First-principles data

formula	space group	theory	remark	result
nickel phosphide Ni3P	Pnma, no. 62	r2SCAN	-	stiffness matrix element C44 76.8 GPa; stiffness matrix element C55 69.7 GPa; stiffness matrix element C66 87.7 GPa
Sn2SbTe	I41/amd, no. 141	r²SCAN+rVV10	-	Re(ε) at 633 nm -22; imaginary part of the relative permittivity at 633 nm 32
lead bismuth iridium oxide Pb2BiIrO8	Cmmm, no. 65	r2SCAN	-	density of states at the Fermi energy including spin-orbit interaction 0.28 per eV per atom
intermetallic Sr2Zn6In	P-3m1, no. 164	r2SCAN	-	K0 50 GPa
strontium ruthenium fluoride SrRuF5	C2/c, no. 15	r2SCAN	-	splitting between the top valence band and the next same-spin band 0.37 eV
C8H26Br6O4S4Te	P-1, no. 2	r²SCAN+rVV10	-	EFG tensor eigenvalue Vzz for Te -0.73 ×10²¹ V/m²; electric field gradient asymmetry η at the tellurium nucleus 0.83
Li5CoN2Br	P4/mmm, no. 123	r2SCAN	-	E_f -0.7 eV/atom
Cs3HoY2S6	C2/m	r²SCAN+rVV10 shifted to the HSE06 gap	4f levels left out	direct-transition absorption onset at α = 1 × 10⁴ cm⁻¹ 3.64 eV; calculated absorption onset energy minus bandgap 0.60 eV; direct-transition absorption onset at α = 10 × 10⁴ cm⁻¹ 3.80 eV; direct contribution to the absorption coefficient at 589 nm 0.00 per μm; ideal PCE at 0.5 μm absorber thickness (direct transitions only) 0.6 %